Computed values

According to r²SCAN, yttrium monotelluride (P4/nmm) has a resistivity times mean free path, ρλ (in the basal plane) of 15.84 10⁻¹⁶ Ω m² and a resistivity times mean free path, ρλ (along c) of 37.83 10⁻¹⁶ Ω m². At the GGA-PBEsol level, InAg3 (I4/mmm) shows a resistivity times mean free path, ρλ (in the basal plane) of 8.808 10⁻¹⁶ Ω m² and a resistivity times mean free path, ρλ (along c) of 8.868 10⁻¹⁶ Ω m². According to r²SCAN, LuLaS2 (R-3m) has a resistivity times mean free path, ρλ (in the basal plane) of 14.41 10⁻¹⁶ Ω m² and a resistivity times mean free path, ρλ (along c) of 16.65 10⁻¹⁶ Ω m². According to GGA-PBEsol, LaAu2ZnSi (I-4m2) has a resistivity times mean free path, ρλ (in the basal plane) of 12.80 10⁻¹⁶ Ω m², a resistivity times mean free path, ρλ (along c) of 23.61 10⁻¹⁶ Ω m², a Poisson's ratio (Hill average) of 0.371, a longitudinal speed of sound in a polycrystal of 3.848 km/s, a transverse speed of sound in a polycrystal of 1.744 km/s and an elastic Debye temperature of 216.3 K. According to r²SCAN, InAu (P6_3/mmc) has a resistivity times mean free path, ρλ (in the basal plane) of 9.390 10⁻¹⁶ Ω m² and a resistivity times mean free path, ρλ (along c) of 9.445 10⁻¹⁶ Ω m². According to GGA-PBEsol, CuPd3Ca2 (R-3m) has a resistivity times mean free path, ρλ (in the basal plane) of 17.02 10⁻¹⁶ Ω m², a resistivity times mean free path, ρλ (along c) of 15.09 10⁻¹⁶ Ω m², a Poisson's ratio (Hill average) of 0.316, a longitudinal speed of sound in a polycrystal of 4.692 km/s, a transverse speed of sound in a polycrystal of 2.433 km/s and an elastic Debye temperature of 310.6 K. At the GGA-PBEsol level, CuW (P4/mmm) shows a resistivity times mean free path, ρλ (in the basal plane) of 5.034 10⁻¹⁶ Ω m² and a resistivity times mean free path, ρλ (along c) of 9.610 10⁻¹⁶ Ω m². According to r2SCAN+rVV10, CuPdTa (P-6m2) has a resistivity times mean free path, ρλ (in the basal plane) of 9.215 10⁻¹⁶ Ω m² and a resistivity times mean free path, ρλ (along c) of 6.327 10⁻¹⁶ Ω m². According to GGA-PBEsol, Al2ZnTi3 (P4/mmm) has a resistivity times mean free path, ρλ (in the basal plane) of 8.492 10⁻¹⁶ Ω m², a resistivity times mean free path, ρλ (along c) of 18.41 10⁻¹⁶ Ω m², a Poisson's ratio (Hill average) of 0.266, a longitudinal speed of sound in a polycrystal of 6.681 km/s, a transverse speed of sound in a polycrystal of 3.775 km/s and an elastic Debye temperature of 502.0 K. According to GGA-PBEsol, Rh2ZrHf3 (P4/mmm) has a resistivity times mean free path, ρλ (in the basal plane) of 9.879 10⁻¹⁶ Ω m², a resistivity times mean free path, ρλ (along c) of 22.44 10⁻¹⁶ Ω m², a Poisson's ratio (Hill average) of 0.327, a longitudinal speed of sound in a polycrystal of 4.268 km/s, a transverse speed of sound in a polycrystal of 2.166 km/s and an elastic Debye temperature of 273.6 K. At the r²SCAN level, PtTiGe (P-6m2) shows a resistivity times mean free path, ρλ (in the basal plane) of 31.14 10⁻¹⁶ Ω m² and a resistivity times mean free path, ρλ (along c) of 14.58 10⁻¹⁶ Ω m². According to GGA-PBEsol, Sr2LaCu (P4mm) has a resistivity times mean free path, ρλ (in the basal plane) of 18.59 10⁻¹⁶ Ω m², a resistivity times mean free path, ρλ (along c) of 22.71 10⁻¹⁶ Ω m², a Poisson's ratio (Hill average) of 0.262, a longitudinal speed of sound in a polycrystal of 2.950 km/s, a transverse speed of sound in a polycrystal of 1.675 km/s and an elastic Debye temperature of 169.6 K. According to GGA-PBEsol, Heusler SnPd2Sc (Fm-3m) (+2% uniaxial strain along [001]) has a resistivity times mean free path, ρλ (in the basal plane) of 14.29 10⁻¹⁶ Ω m², a resistivity times mean free path, ρλ (along c) of 13.69 10⁻¹⁶ Ω m², an energy relative to the unstrained cell of 0.771 meV/atom and a uniaxial stress, positive in tension of 0.712 GPa. At the GGA-PBEsol level, ZrTaNb (I4mm) (on the lattice of TiTaNb) shows a resistivity times mean free path, ρλ (in the basal plane) of 4.765 10⁻¹⁶ Ω m² and a resistivity times mean free path, ρλ (along c) of 6.754 10⁻¹⁶ Ω m². At the GGA-PBEsol level, Au2Pd3Ca (P6/mmm) shows a resistivity times mean free path, ρλ (in the basal plane) of 16.63 10⁻¹⁶ Ω m², a resistivity times mean free path, ρλ (along c) of 11.28 10⁻¹⁶ Ω m², a Poisson's ratio (Hill average) of 0.322, a longitudinal speed of sound in a polycrystal of 4.219 km/s, a transverse speed of sound in a polycrystal of 2.161 km/s and an elastic Debye temperature of 272.6 K. At the GGA-PBEsol level, NbTiC2 (P-6m2) shows a resistivity times mean free path, ρλ (in the basal plane) of 21.68 10⁻¹⁶ Ω m² and a resistivity times mean free path, ρλ (along c) of 7.756 10⁻¹⁶ Ω m². According to r²SCAN, Ti3In (P4/mmm) has a resistivity times mean free path, ρλ (in the basal plane) of 11.07 10⁻¹⁶ Ω m² and a resistivity times mean free path, ρλ (along c) of 20.16 10⁻¹⁶ Ω m². According to r²SCAN, MoVN (P3m1) (on the lattice of TiVN) has a resistivity times mean free path, ρλ (in the basal plane) of 6.109 10⁻¹⁶ Ω m² and a resistivity times mean free path, ρλ (along c) of 5.163 10⁻¹⁶ Ω m². At the r²SCAN level, CuPtW (P-6m2) shows a resistivity times mean free path, ρλ (in the basal plane) of 15.63 10⁻¹⁶ Ω m² and a resistivity times mean free path, ρλ (along c) of 7.281 10⁻¹⁶ Ω m². At the GGA-PBEsol level, HfTiSn2 (P4/mmm) (on the lattice of HfTiAl2) shows a resistivity times mean free path, ρλ (in the basal plane) of 11.63 10⁻¹⁶ Ω m² and a resistivity times mean free path, ρλ (along c) of 11.76 10⁻¹⁶ Ω m². According to r²SCAN, Ir2MoMg (P4/mmm) has a resistivity times mean free path, ρλ (in the basal plane) of 8.269 10⁻¹⁶ Ω m² and a resistivity times mean free path, ρλ (along c) of 7.292 10⁻¹⁶ Ω m². According to GGA-PBEsol, AlMoTi (P6_3/mmc) has a resistivity times mean free path, ρλ (in the basal plane) of 11.54 10⁻¹⁶ Ω m², a resistivity times mean free path, ρλ (along c) of 16.53 10⁻¹⁶ Ω m², a Poisson's ratio (Hill average) of 0.333, a longitudinal speed of sound in a polycrystal of 6.441 km/s, a transverse speed of sound in a polycrystal of 3.226 km/s and an elastic Debye temperature of 434.3 K. According to r²SCAN, titanium mononitride (-2.4% biaxial strain in the (111) plane) has a resistivity times mean free path, ρλ (in the basal plane) of 5.785 10⁻¹⁶ Ω m², a resistivity times mean free path, ρλ (along c) of 6.187 10⁻¹⁶ Ω m², an energy relative to the unstrained cell of 21.03 meV/atom and a mean in-plane stress, positive in tension of -15.59 GPa. At the r²SCAN level, AgHf2 (I4/mmm) (on the lattice of Ti2Ag) shows a resistivity times mean free path, ρλ (in the basal plane) of 13.59 10⁻¹⁶ Ω m² and a resistivity times mean free path, ρλ (along c) of 9.860 10⁻¹⁶ Ω m².